First-principles data

According to PBE0-D3(BJ), the gas-phase reaction RhI3 + SiH4 → RhHI2 + SiH3I (remark: not checked against measurements; a ground state's spin is unsure) has an enthalpy change of the reaction at 298 K of -13.4 kJ/mol and an entropy of reaction at 298 K and 1 bar of 30 J/(mol K).
At the harmonic transition-state theory on optB88-vdW//rev-vdW-DF2 level, the reaction CNH2* → CNH* + H* on Mo(110) (remark: the same calculation in rev-vdW-DF2 missed its lab check on barriers) shows a log10 of the forward rate constant in s⁻¹ at 200 °C of 2.7, a log10 of the forward rate constant in s⁻¹ at 300 °C of 4.5, a log10 of the forward rate constant in s⁻¹ at 400 °C of 5.8 and a log₁₀(k_−1/s⁻¹), reverse step, per site with θ = 1 for each reacting adsorbate, T = 300 °C of -2.2.
According to TASK, alpha-ThSi2-type LaSi2 (space group I41/amd) (remark: not checked against measurements) has a product of bulk resistivity and electron mean free path for current along a, with constant mean free path of 14.7 ×10⁻¹⁶ Ω m², a (ρ₀λ)_c, constant mean free path of 16.2 ×10⁻¹⁶ Ω m² and a product of bulk resistivity and electron mean free path, averaged over current directions, with constant mean free path of 15.1 ×10⁻¹⁶ Ω m².
At the rev-vdW-DF2//r²SCAN+rVV10 level, the reaction Hf(MeCp)2Me2 → HfC13H15* + H* + H* + CH3* (in which further bonds part too; Hf(MeCp)2Me2 = dimethylbis(methylcyclopentadienyl)hafnium) on bare W(110) (1.13 nm² cell) (remark: not checked against measurements; other bonds change too) shows an energy of the adsorbed products relative to the separated reactants, with surface annealing of -4.60 eV.
According to r²SCAN+rVV10, a 5-atom Co cluster on the bare MgO(100) surface (best structure from the search, no reaction with the substrate) (remark: this method missed its lab check; the reference is hcp Co, though this method puts fcc lower) has an energy per metal atom referenced to the bulk phase of the metal of 2.06 eV.
At the transition-state theory on optB88-vdW//r²SCAN+rVV10 level, the reaction O-H* + Ru(EtCp)2 → O-Ru(EtCp)* + EtCpH (Ru(EtCp)2 = bis(ethylcyclopentadienyl)ruthenium) at a full inhibitor layer of trimethoxy(propyl)silane (bound by Si(nPr)(OMe)3 + H* → SiC5H13O2* + CH4O; 2.5 per nm²) on amorphous HfO2 with 6.7×10¹⁴ OH/cm² (10 Pa gas pressure, 1.19 nm² cell) (remark: not checked against measurements; from a constrained structure, not a true saddle; one patch of a glass that a learned potential made; with estimated vibrations) shows a k_B T² d ln k/dT for the reaction from the adsorbed state at 250 °C of 4.38 eV, a log10[k(250 °C)/s⁻¹] for the adsorbed precursor state reacting of -29.7 and a log10 of the reactive sticking coefficient at 250 °C of -39.8.
At the rev-vdW-DF2 level, a 5-atom Cu cluster on Ge(100)-(2×1):H with one H on each dimer atom (best structure from the search, no reaction with the substrate) (remark: the same calculation in r2SCAN+rVV10 missed its lab check; an atom lies within the surface; may include a change of the surface itself; includes the cost of raising sunken adatoms to the surface; rests on an intact structure that is metastable against reacting with the surface) shows a single-atom removal energy, referenced to an isolated adatom on the surface of 1.14 eV.
According to HSE06-D3(BJ)//r²SCAN+rVV10, the etch step (*Si)GeH2(OH) + HF(g) → *SiH + GeH2F(OH)(g) (HF breaking the last Ge-Si back bond) on Si(111), with one H on each top Si atom (1.15 nm² cell) (remark: not checked against measurements) has an adsorption energy of the reactant in the initial state, negative when bound of -0.52 eV, a reaction energy from the separated reactants to the separated products of -0.02 eV, a ΔE from separated reactants to adsorbed products, prior to desorption of -0.27 eV and a reaction energy of the product desorption step of 0.25 eV.
At the HSE06 hybrid DFT level, an N vacancy near the interface of a SiO2 layer on the polar faces of GaN (1.3 Å inside GaN from its Ga-polar (0001) interface with SiO2 (interface 1), bonded to 4 Ga) (remark: one site in one model) shows a net spin moment of the cell at charge -3 of 0.00 μB and a minimum gallium–gallium separation across the vacancy in the -3 charge state of 2.40 Å.
According to HSE06 hybrid DFT, LuAuSi (space group P-6m2) (r2SCAN structure) has an areal ballistic conductance for transport normal to the (0001) plane of 0.0771 ×10¹⁵ S/m², an areal ballistic conductance for transport normal to the (10-10) plane of 0.0922 ×10¹⁵ S/m², an areal ballistic conductance for transport normal to the (11-20) plane of 0.0928 ×10¹⁵ S/m² and an areal ballistic conductance for transport normal to the (10-11) plane of 0.0950 ×10¹⁵ S/m².
According to ωB97M-V//ωB97X-D3(BJ), the reaction InO(OH)(g) + e⁻ → InO⁻(g) + OH(g) (remark: not checked against measurements) has a 0 K thermochemical threshold energy of 0.77 eV.
At the rev-vdW-DF2 level, Ru(tmm)(CO)3 adsorbed on Ru(0001) precovered with 10.1 O per nm² (1.59 nm² cell, tmm: trimethylenemethane) shows a shortest adsorbate-surface Ru-Ru bond length of 2.78 Å, a shortest adsorbate-to-substrate C–Ru bond distance of 2.01 Å, a max. Ru-C bond length (adsorbate) of 2.51 Å, a longest intra-adsorbate C-C bond length of 1.45 Å and a max. C-O bond length (adsorbate) of 1.18 Å.
At the r²SCAN on HSE06 geometries level, the carbon self-interstitial in C (space group Fd-3m, #227) (charge -1, spin 1/2, about C2v symmetry, nucleus: C with 4 C at 1.56 to 1.58 Å, 2.56 Å from the atom with the most spin, mean of 2 alike) shows a net unpaired spin inside the atomic Voronoi polyhedron of 0.007 electrons.
According to HISS, oxygen interstitial defect in a-In-Ga-O, In/Ga = 1/5 (peroxo species when q = 0, r(O–Ga) = 1.99, 2.07 Å and, for the partner atom, r(O′–Ga) = 1.88, 2.34 Å) (remark: a learned potential made the glass; not checked against measurements, and a related check on crystals missed; a single hole may be bound too weakly; one site in one model; a lower form of another sort isn't counted) has a (0/-1) level's depth below the conduction band minimum of 2.06 eV, a (-1/-2) level's depth below the conduction band minimum of 2.64 eV, a (0/-1) level relative to the valence band maximum of 2.11 eV and a (-1/-2) level relative to the valence band maximum of 1.53 eV.
At the r²SCAN on HSE06 geometries level, a complex of a fluorine interstitial and a substitutional nitrogen impurity at the carbon site in 4H-SiC (4H polytype, charge +1, spin 1/2, on the quasi-cubic site of C, about Cs symmetry, nucleus: Si with 4 C at 1.87 to 1.88 Å, 3.94 Å from the atom with the most spin, mean of 2 alike) (remark: this charge is never the stable one; rough, as it's sensitive to the k-mesh; the isotropic part lacks core polarization) shows a ²⁹Si isotropic hyperfine coupling constant of -4.66 MHz and an axial spin-dipolar term b of the ²⁹Si A-tensor (A∥ = a_iso + 2b) of -1.37 MHz.
According to transition-state theory on r²SCAN+rVV10, the reaction Ru(PhEt)(Et-chd·H)* + H2 → RuH(PhEt)(Et-chd·H)* + H* (with that H on an atom that held the fragment) on methylated amorphous SiO2 (a model of SiOCH), with 2.8 Si-CH3 and 1.4 OH per nm², carrying the product of O-H* + Ru(PhEt)(Et-chd) → O-Ru(PhEt)(Et-chd·H)* (10 Pa gas pressure, 1.45 nm² cell) (remark: not checked against measurements; a lower path may exist; one patch of a glass that a learned potential made; the slab may have a lower form) has a log10(A / s⁻¹) for the reaction from the adsorbed state at 250 °C of 9.7 and a log10[k(250 °C)/s⁻¹] for the adsorbed precursor state reacting of -1.6.
According to HSE06 hybrid DFT, a complex of an aluminum vacancy and a substitutional fluorine impurity at the oxygen site in θ-Al2O3 (most stable geometry for each charge state) (remark: the supercell may bias an open shell's anisotropy; not checked against measurements) has a rate of change of formation energy with (001) in-plane biaxial tensile strain at charge 0 of 110 meV/% and a strain coefficient of the formation energy for uniaxial stress along [100], tension positive, charge state q = 0 of -30 meV/%.
According to LAK on r²SCAN geometries, an O atom (bonded to 2 Ga and 1 Zn; 3.62 Å from the defect) at an O vacancy (charge +2; the missing O was bonded to 2 Ga and 2 Zn; nearest metals Ga at 2.5 Å, Zn at 2.6 Å, Zn at 3.0 Å, Ga at 3.1 Å and Zn at 3.1 Å) in a-GaZnO (Ga:Zn = 1:1) (remark: such values missed their lab check; a learned potential made the glass) has a ¹⁷O quadrupole coupling constant (C_Q) of 6.43 MHz.
At the ωB97X-D3(BJ) level, the product complex of the gas-phase protolysis MoCp(CO)2(NO) + HCl → MoCl(CO)2(NO) + CpH (multiplicity: singlet) shows a separation of the hydrogen and carbon atoms between which the reaction forms a bond of 1.10 Å and a Mayer bond order of the H–C bond formed in the reaction of 0.92.
At the rev-vdW-DF2 level, dissociation of adsorbed CH3C into CH2C* and H* on Al-terminated Al3Ti(110) (remark: not checked against measurements) shows a ΔE of reaction with adsorbates at infinite separation of 0.25 eV.
At the r²SCAN+rVV10 level, an unsupported 8-cation-layer Hf0.5Zr0.5O2 (011) slab cleaved from the antipolar Pbca phase (Miller indices referred to a 10.0 × 5.2 × 5.1 Å cell, alternating Hf and Zr planes, clean surface) (remark: not checked against measurements) shows an average Bader charge per cation in cation layer 1 from the higher-E_vac surface of 2.58 e, an average Bader charge per cation in cation layer 2 from the higher-E_vac surface of 2.64 e, an average Bader charge per cation in cation layer 3 from the higher-E_vac surface of 2.67 e, an average Bader charge per cation in cation layer 4 from the higher-E_vac surface of 2.67 e, an average Bader charge per cation in cation layer 5 from the higher-E_vac surface of 2.67 e and an average Bader charge per cation in cation layer 6 from the higher-E_vac surface of 2.67 e.
At the HSE06 on r²SCAN+rVV10 geometries level, Cd-substituted polar orthorhombic ZrO2 with Cd on 3.12% of cation sites and 1.56% of the O sites vacant to compensate it (zero external stress, single Zr31CdO63 SQS cell, concerted ferroelectric switching by O migration across the cation layers via Pbcm) (remark: not checked against measurements) shows a polarization reversal barrier of 161.5 meV per formula unit.
At the RPA+rSE@PBEsol//r²SCAN+rVV10 level, SiH3(NMe2) adsorbed on β-Si3N4(0001) with 6.0 NH2 and 6.0 NH per nm² (molecularly adsorbed at 0.67 per nm²) (remark: not checked against measurements) shows an electronic adsorption energy ΔE_ads, exothermic negative of -0.37 eV.
According to DFT-LDA, rutile-structured TiO2 with Ti-site co-substitution of 1 Bi and 1 Ta per 8-f.u. supercell (most stable of the configurations tested, unstressed, monoclinic Cm, axes as in ideal rutile with a ≤ b) (remark: not checked against measurements) has a unit cell parameter a of 4.686 Å, a b of 4.686 Å, a unit-cell edge length c of 3.024 Å, a cell volume divided by the number of formula units of 33.17 Å3 and a max. cell-angle deviation from 90° of 2.4 deg.